Q: What does HSE06 hybrid DFT give for Al4NP3 in Amm2, #38 (+1.5% biaxial strain in the (001) plane, other dimensions held)?
A: The computed smallest direct gap is 0.355 eV.

Task: estimate the r²SCAN+SOC result for Zr2PdBi3 in P-4m2, #115.
Answer: computed band gap 0.00 eV

Task: estimate the r2SCAN meta-GGA result for ZrNb3Al2C2 in P3m1, #156.
Answer: resistivity at 300 K 30.9 μΩ cm

Q: What does r²SCAN-L give for HfRu2B2 in I4/mmm (at 8 GPa)?
A: The density of states within about 0.2 eV of the Fermi level is 0.602 states/eV per atom.

Q: What does TM give for HfZrCu in I4mm, #107?
A: The density of states within about 0.2 eV of the Fermi level is 0.553 states/eV per atom and the mean Fermi velocity is 3.684 10⁵ m/s.

Q: What does r2SCAN meta-GGA give for La2InGa3Al4 in Amm2, #38 (-1.6% uniaxial strain along [001])?
A: The lowest optical phonon at the zone centre (negative if imaginary) is 68.99 cm⁻¹.

Q: What does v2-sregTM give for CdSn3O4 in Amm2, #38?
A: The density of states within about 0.2 eV of the Fermi level is 0.056 states/eV per atom.

Q: What does r²SCAN+D3(BJ)-ATM give for Cd3HgSe2STe in Cm, #8?
A: The formation energy is -0.58 eV/atom.

Q: What does MS2 give for Sn2SiGe3 in P3m1, #156 (remark: doubtful: it includes the strain energy of another functional's geometry)?
A: The formation energy is 0.10 eV/atom.

Task: estimate the DFT (PBEsol) result for Fr2CsBiH2F4 in I4/mmm.
Answer: electron effective mass 1.06 m_e

Task: estimate the r2SCAN meta-GGA result for CrGa4 in Im-3m, #229.
Answer: volume 17.6 Å³/atom

Task: estimate the DD-r²SCANH result for TlAuI2 in C2/m (+1% uniaxial strain along [001]).
Answer: computed band gap 3.08 eV

Task: estimate the MACE-MPA-0 (machine-learned potential) result for MgGa2Al2 in I4/mmm.
Answer: formation energy -0.04 eV/atom

Q: What does DFT-LDA give for InScGaY2N5 in Cm, #8 (remark: doubtful: it includes the strain energy of another functional's geometry)?
A: The formation energy is -1.39 eV/atom.

Task: estimate the PET-MAD-S 1.6 (machine-learned potential) result for Ta2TiCo9 in P-3m1 (-3% biaxial strain in the (0001) plane) (remark: without LO-TO splitting).
Answer: highest zone-center phonon 329 cm-1

Q: What does r2SCAN meta-GGA give for CaInBi2 in C2/m, #12?
A: The volume is 29.5 Å³/atom.

Task: estimate the HSE06 hybrid DFT result for Pt3Ni2In in P4/mmm, #123 (remark: doubtful).
Answer: bulk modulus 184 GPa

Q: What does MACE-MPA-0 (machine-learned potential) give for HfZrMo2Ge2 in I4mm, #107?
A: The formation energy is -0.53 eV/atom.

Q: What does DFT (PBEsol) give for YGa2Ge2 in P-3m1, #164?
A: The formation energy is -0.40 eV/atom.

Task: estimate the DFT (PBEsol) result for In3GaS4Te2 in P1.
Answer: transverse speed of sound in a polycrystal 1.568 km/s and elastic Debye temperature 169.7 K

Task: estimate the HSE06 hybrid DFT result for Cs2AgScBr6 in Fm-3m.
Answer: computed band gap 4.14 eV

Q: What does DFT (PBEsol) give for ZrTa3C4 in Cmmm, #65?
A: The volume is 11.3 Å³/atom.

Q: What does r2SCAN meta-GGA give for Ca2Mg3Pd2 in C2/m, #12 (+1% biaxial strain in the (001) plane)?
A: The longest distance from Ca to its first shell of neighbours is 3.778 Å and the strain normal to the (001) plane is -0.968 %.

Q: What does optB86b-vdW give for tungsten mononitride in P6_3/mmc, #194?
A: The density of states within about 0.2 eV of the Fermi level is 0.408 states/eV per atom, the mean Fermi velocity is 7.889 10⁵ m/s and the energy relative to the Cm structure is 145.5 meV/atom.

Q: What does LAK give for SnGeCO6 in P312, #149?
A: The volume is 9.2 Å³/atom.

Task: estimate the DFT (PBEsol) result for Na2HgBr2I2 in P1, #1.
Answer: bulk modulus 7 GPa

Task: estimate the DFT (PBEsol) result for AgAuIn4 in P4/mmm (on the lattice of NiAuIn4).
Answer: resistivity at 300 K 6.4 μΩ cm

Task: estimate the r²SCAN-L result for cobalt monoboride in Cmcm, #63.
Answer: density of states within about 0.2 eV of the Fermi level 0.359 states/eV per atom and mean Fermi velocity 3.072 10⁵ m/s

Q: What does r2SCAN meta-GGA give for Hf4AlC2As in P-6m2, #187?
A: The resistivity from phonons at 300 K (in the basal plane) is 21.20 μΩ cm, the resistivity from phonons at 300 K (along c) is 88.90 μΩ cm, the electron-phonon coupling constant λ is 0.503 and the electrons' mean free path at 300 K is 5.359 nm.

Task: estimate the DFT (PBEsol) result for BaYSe2F in P4/mmm, #123.
Answer: hole mass (harmonic mean over directions) 0.421 m_e, shear modulus (Hill average) 33.04 GPa, Young's modulus (Hill average) 83.83 GPa, elastic constant C11 128.5 GPa and elastic constant C12 29.73 GPa

Task: estimate the r2SCAN meta-GGA result for indium monosulfide in Pnnm, #58.
Answer: bulk modulus 29 GPa

Q: What does PET-OMat-S (machine-learned potential) give for SrPdNi4 in P-6m2?
A: The lowest optical phonon at the zone centre (negative if imaginary) is 79.52 cm⁻¹.